Computed values

crystal & case & method & remark & activation barrier from the adsorbed reactant [eV] \\
\hline
the reaction Ru(C6H6)(chd)* → Ru(C6H6)* + chd* on Ru(0001) precovered with 5.0 O per nm² & 1.59 nm² cell, chd: 1,3-cyclohexadiene & optB88-vdW//rev-vdW-DF2 & the same calculation in rev-vdW-DF2 missed its lab check on clean surfaces' barriers; the path may rise further; only an estimate, as no saddle converged & 1.18 \\
elementary step MoCl$_{4}$* → MoCl$_{3}$* + Cl* on Cl-covered Mo(110) with 8.0 preadsorbed Cl atoms per nm² & 1.12 nm² cell & rev-vdW-DF2 & this method missed its lab check on clean surfaces' barriers; the layer rearranges into a higher form than its reference, and a lower one may exist; an adsorbed state may be short-lived; the barrier may be far too high, as the path may not begin at the reactant's lowest pose & 0.47 \\
CF$_{3}$C(O)O* → CF$_{3}$CO* + O* on Rh(211) & - & r2SCAN+rVV10//rev-vdW-DF2 & the same calculation in rev-vdW-DF2 missed its lab check; the slab's lower magnetic state isn't used & 1.16 \\